Calculated properties

Compound	Symmetry	Case	Method	Remark	Result
ordered Ta0.5Nb0.5N	No. 7	-	PBE	doubtful	conduction-band effective mass 0.50 m0
MgZnHf2O6	R3	neutral Hf vacancy (site 2 of 2), 40-atom cell	PBE	-	average outward displacement of the defect's nearest neighbors -0.021 angstrom; greatest distance moved by any host atom 2.963 angstrom
Ru2Ir	-	slab model of the (0001) surface, about 13 Å thick ({111} on the underlying cubic axes), with Co for the outermost Ru	RPBE	-	work function 4.44 eV
Ta6O	No. 12	-	PBEsol	-	a 4.849 angstrom; b-axis lattice constant 9.591 angstrom; cell parameter along the c axis 4.845 angstrom